1. shorted PbZr0.5Ti0.5O3-based FeCAP (P4mm phase, (001) orientation) with Cr(001) electrodes, 17 cation planes thick, ending in (Zr,Ti)O2, ordered alloy, bcc Cr strained to fit the film, abrupt single-domain model: LDA on r2SCAN+rVV10 geometries (remark: the same calculation in HSE06 missed its lab check; carriers spilled into the film in r2SCAN+rVV10, so barriers and fields reflect a pinned band edge, not the interface) Φ_n (P pointing away from the interface) 0.44 eV, Schottky barrier for electrons Φ_Bn (P toward the contact) -0.11 eV, E_F − E_V at the interface that the polarisation points away from 1.91 eV, hole Schottky barrier height with polarization pointing toward the interface 2.46 eV
2. RuAl(110)/FE-Hf0.5Zr0.5O2(001) (Pca2_1)/RuAl(110) junction at zero bias (short circuit), 8 cation planes thick, ordered alloy, CsCl-type RuAl strained to fit the film, abrupt single-domain model, polarization counted from cubic fluorite, with 1/2 H added for each outermost cation at its top interface, polarized away from the top interface: r2SCAN+rVV10 (remark: the same calculation in HSE06 missed its lab check) Φ_n (P pointing away from the interface) 1.48 eV, Schottky barrier for electrons Φ_Bn (P toward the contact) 1.70 eV, E_F − E_V at the interface that the polarisation points away from 3.14 eV, hole Schottky barrier height with polarization pointing toward the interface 2.92 eV
3. CoAl(110)/FE-Hf0.5Zr0.5O2(001) (Pca2_1)/CoAl(110) junction at zero bias (short circuit), 8 cation planes thick, ordered alloy, CsCl-type CoAl strained to fit the film, abrupt single-domain model, polarization counted from cubic fluorite: PBEsol with a finer k-mesh on r2SCAN+rVV10 geometries (remark: the same calculation in HSE06 missed its lab check; the electrode is strained by up to 6.9%; sensitive to spin) Φ_n (P pointing away from the interface) 1.05 eV, Schottky barrier for electrons Φ_Bn (P toward the contact) 2.15 eV, hole Schottky barrier height with polarization pointing toward the interface 1.91 eV
4. capacitor at V = 0 (film: wurtzite Al0.86B0.14N (0001), both electrodes: TaN (111) with Ta termination), 8 cation planes thick, ordered alloy with zigzag chains of the rarer cation, rock-salt TaN strained to fit the film, single domain: PBEsol on r2SCAN+rVV10 geometries (remark: the same calculation in HSE06 missed its lab check; an interface reacted) Φ_n (P pointing away from the interface) 1.81 eV, Schottky barrier for electrons Φ_Bn (P toward the contact) 1.90 eV, E_F − E_V at the interface that the polarisation points away from 2.61 eV, hole Schottky barrier height with polarization pointing toward the interface 2.53 eV
5. Ru/o-Hf0.5Zr0.5O2/Ru stack in short circuit ((111)-oriented Pca2_1 film, (0001)-oriented metal), 6 cation planes thick, ordered alloy, hcp Ru strained to fit the film, abrupt single-domain model, polarization counted from cubic fluorite, with Mg in place of all the outermost cations and 1 O removed for each outermost cation at its top interface, polarized away from the top interface: HSE06 band edges on the r2SCAN+rVV10 line-up (remark: this method missed its lab check) Φ_n (P pointing away from the interface) 3.29 eV, Schottky barrier for electrons Φ_Bn (P toward the contact) 2.39 eV, E_F − E_V at the interface that the polarisation points away from 2.43 eV, hole Schottky barrier height with polarization pointing toward the interface 3.34 eV
6. slab of hexagonal wurtzite AlN(0001) in contact on both sides with the (0001) surface of short-circuited ruthenium electrodes, 8 cation planes thick, hcp Ru strained to fit the film, abrupt single-domain model, with 2/3 N added for each outermost cation at its top interface, polarized away from the top interface: r2SCAN+rVV10 (remark: the same calculation in HSE06 missed its lab check) Φ_n (P pointing away from the interface) 1.83 eV, Schottky barrier for electrons Φ_Bn (P toward the contact) 3.14 eV, E_F − E_V at the interface that the polarisation points away from 3.13 eV, hole Schottky barrier height with polarization pointing toward the interface 1.82 eV
7. short-circuited Ag(111)/HfO2(111)/Ag(111) capacitor with the film in the ferroelectric Pca2_1 phase, 6 cation planes thick, fcc Ag strained to fit the film, abrupt single-domain model, polarization counted from cubic fluorite: r2SCAN+rVV10 (remark: the same calculation in HSE06 missed its lab check; the electrode is strained by up to 7.0%; an electrode reconstructed) Φ_n (P pointing away from the interface) 1.90 eV, Schottky barrier for electrons Φ_Bn (P toward the contact) 1.32 eV, E_F − E_V at the interface that the polarisation points away from 3.04 eV, hole Schottky barrier height with polarization pointing toward the interface 3.62 eV
8. shorted MIM capacitor with a monoclinic (P21/c) ZrO2(001) dielectric and Ir(110) electrodes, 8 cation planes thick, clamped to the polar phase's lattice, twofold axis a along the polar phase's long axis, fcc Ir strained to fit the film, abrupt single-domain model: TASK on r2SCAN+rVV10 geometries (remark: the same calculation in HSE06 missed its lab check) two-interface average electron barrier Φ_e 1.79 eV, Φ_Bp (mean of top and bottom interfaces) 3.17 eV
9. Au(111)/Al0.67Sc0.33N(0001)/Pt(111) capacitor, listed top to bottom, with wurtzite Al0.67Sc0.33N, short-circuited, 8 cation planes thick, ordered alloy with zigzag chains of the rarer cation, fcc Pt and fcc Au strained to fit the film, abrupt single-domain model, polarized away from the top interface: spin-polarized r2SCAN+rVV10 on geometries relaxed without spin (remark: the same calculation in HSE06 missed its lab check) Φ_n (P pointing away from the interface) 2.31 eV, Schottky barrier for electrons Φ_Bn (P toward the contact) 2.11 eV, E_F − E_V at the interface that the polarisation points away from 0.93 eV, hole Schottky barrier height with polarization pointing toward the interface 1.14 eV
10. a shorted capacitor of polar (Pca21) Hf0.5Zr0.5O2 (001) between Ti-ended TiN(111) electrodes, 8 cation planes thick, ordered alloy, rock-salt TiN strained to fit the film, single domain, polarization counted from cubic fluorite, with Si in place of all the outermost cations at its top interface, polarized away from the top interface: TASK on r2SCAN+rVV10 geometries (remark: the same calculation in HSE06 missed its lab check; an interface reacted; the film became distorted at an interface) Φ_n (P pointing away from the interface) 1.77 eV, Schottky barrier for electrons Φ_Bn (P toward the contact) 0.47 eV, E_F − E_V at the interface that the polarisation points away from 3.57 eV, hole Schottky barrier height with polarization pointing toward the interface 4.87 eV
11. a shorted capacitor of polar (Pca21) HfO2 (111) between Ru(0001) electrodes, 6 cation planes thick, hcp Ru strained to fit the film, abrupt single-domain model, polarization counted from cubic fluorite, with 1 O removed for each outermost cation at its top interface, polarized toward the top interface: LDA on r2SCAN+rVV10 geometries (remark: the same calculation in HSE06 missed its lab check) Φ_n (P pointing away from the interface) 1.62 eV, Schottky barrier for electrons Φ_Bn (P toward the contact) 1.31 eV, E_F − E_V at the interface that the polarisation points away from 2.62 eV, hole Schottky barrier height with polarization pointing toward the interface 2.93 eV
12. short-circuited metal-insulator-metal stack (metal: Pt(111), insulator: wurtzite Al0.67Sc0.33N(0001)), 8 cation planes thick, ordered alloy with zigzag chains of the rarer cation, fcc Pt strained to fit the film, abrupt single-domain model, with Ga in place of all the outermost cations at its top interface, polarized away from the top interface: HSE06 band edges on the r2SCAN+rVV10 line-up (remark: this method missed its lab check) Φ_n (P pointing away from the interface) 1.97 eV, Schottky barrier for electrons Φ_Bn (P toward the contact) 2.55 eV, E_F − E_V at the interface that the polarisation points away from 2.30 eV, hole Schottky barrier height with polarization pointing toward the interface 1.71 eV